DFT results

In4Rh2Sc5 (Pbam), r2SCAN-optimized geometry with lattice parameters c < a < b by r2SCAN + Boltzmann transport with a constant mean free path (remark: this method missed its lab check; the bands' parts of the mean Hall coefficient nearly cancel, so unequal scattering could change even its sign; so anisotropic that a polycrystal's value can lie far from the mean) -> apparent charge-carrier density from the modulus of the mean Hall constant at 295 K 5.80 ×10²² cm⁻³, Hall mobility μ_H at 295 K per nanometer of mean free path 0.474 cm² V⁻¹ s⁻¹
bare amorphous Al2O3, surface Al atom (bonded to 4 O, and to F of the adsorbate; 2.4 Å below the adsorbate-free surface's top heavy atom) beside intact adsorbed HF, coverage 0.90 per nm² by PBEsol ΔSCF on r2SCAN+rVV10 geometries (remark: its lab check passed, but had no case like this; one small patch, and a learned potential made the glass; at best metastable, as a reacted form is lower) -> ΔE_B(Al 2p3/2) relative to the substrate line 0.55 eV
thermal ALD of WSi2 on Si-terminated tetragonal WSi2(112) from WCl5, then SiH3Cl, doses: 10 Pa for 2 s then 100 Pa for 10 s, with 5 s purges by a mean-field microkinetic model on rev-vdW-DF2 (worse than guessing on published processes) (remark: this model missed its lab check; some by-products' volatility is assumed; whether it grows is reversed if a metal atom can join or leave the film with one halogen; saturation is unsure, as dense layers rebuild the surface; by-products leave only because the model's crowding weakens their binding; self-limited growth; the amount may depend on the film's assumed reach) -> net Si GPC at 300 °C 5.2 atoms/nm², net W GPC at 300 °C 2.6 atoms/nm², net Si GPC at 400 °C 16 atoms/nm², net W GPC at 400 °C 8.1 atoms/nm²
amorphous InGaZnO4 of low density (5.24 g/cm³), O atom (neighbours Ga at 1.84 Å (which has 4 O), Ga at 1.85 Å (4 O), In at 2.16 Å (5 O); 2.94 Å from the defect) at an O vacancy (charge 0; the missing O was bonded to 2 Ga and 1 Zn; nearest metals Zn at 1.4 Å, Ga at 1.7 Å, Ga at 2.8 Å, Ga at 3.6 Å and In at 3.7 Å) by LAK with a full core hole on r2SCAN geometries (remark: such values missed their lab check; a learned potential made the glass) -> O K-edge onset energy relative to that of the same atom in the defect-free cell -0.26 eV, O K-edge NEXAFS centroid shift referenced to the same atom without the defect 0.08 eV
[MoO2(HPO4)(H2PO4)(OH)(H2O)]2− in water, distorted octahedral, singlet, ligand bound by 2 phosphoryl O, protonated at phosphoryl O ×3; ligand, in any protonation state: phosphate by B3LYP-D4/C-PCM with no outer waters -> highest normal-mode frequency (harmonic) 3769 cm-1
beta-silicon nitride, Au_{i}, net magnetization 1 μB (q = -2), 0 μB (q = -3) by HSE06 (remark: one charge is never the lowest (negative U); such energies were too low in their lab check) -> vertical optical ionization energy, electron to the conduction band, initial charge state -3 1.77 eV, vertical emission energy for radiative hole capture at charge state -3 4.00 eV
hydrogenated amorphous silicon carbide (a-SiC:H, 42 at.% H, Si40C44H60 cell), one HF molecule, at one cell's bottleneck, in a ring of 9 Si and 9 C atoms, centred 1.58 Å from the nearest atom of the undisturbed glass, closest contact H to H 1.51 Å, at the transition state by r2SCAN+rVV10 (remark: the glass is a bond-switching model) -> rigid-host harmonic ω_max of the guest 3430 cm-1, 2nd highest harmonic normal-mode frequency of the gas species with the glass network fixed 620 cm-1, 3rd highest harmonic vibrational wavenumber of the guest in the rigid glass 590 cm-1, 4th largest harmonic wavenumber of the guest species with the host immobilized 320 cm-1, 5th largest harmonic wavenumber of the guest species with the host immobilized 220 cm-1
tetragonal (P42/nmc) ZrO2 with La on 12.5% of the cation sites and compensating vacancies on 3.12% of the O sites, with the dopants clustered on neighbouring sites, stress-free, Zr28La4O62 cell by LDA (remark: the same calculation in r2SCAN+rVV10 missed its lab check) -> direction-averaged clamped-strain static permittivity 42.9, smallest principal component of the clamped static dielectric tensor 23.3, median principal value of the static relative permittivity tensor, constant strain 43.8, maximum principal static dielectric constant, strain-clamped 61.7